DFT results

Calculations on SnO2:Ti (P42/mnm, 3.12% of Sn sites, [Ti] = 8.6×10²⁰ cm⁻³) (neutral dopants on a regular lattice, r2SCAN cell of the dopant-free crystal, SOC off) with HSE06 on r2SCAN geometries (remark: not checked against measurements) yield a mean energy of the lowest Ti d level in the conduction band (above the valence band edge) of 4.28 eV, a bottom of the lowest Ti d level in the conduction band (above the valence band edge) of 4.25 eV, a top of the lowest Ti d level in the conduction band (above the valence band edge) of 4.29 eV, a filling of the lowest Ti d level in the conduction band of 0.0 % and a share on Ti of the lowest Ti d level in the conduction band of 80 %.
With TASK on r2SCAN geometries, we obtain for InGaZnO4 (R3m) with Ti on 6.25% of the Zn sites (7.7×10²⁰ cm⁻³) (crystal with Ga and Zn in separate layers, periodic array of neutral dopants, at the undoped r2SCAN lattice, no spin-orbit coupling) (remark: not checked against measurements) a mean energy of the lowest Ti d level in the conduction band (above the valence band edge) of 4.12 eV, a bottom of the lowest Ti d level in the conduction band (above the valence band edge) of 4.09 eV, a top of the lowest Ti d level in the conduction band (above the valence band edge) of 4.15 eV, a filling of the lowest Ti d level in the conduction band of 5 % and a share on Ti of the lowest Ti d level in the conduction band of 74 %.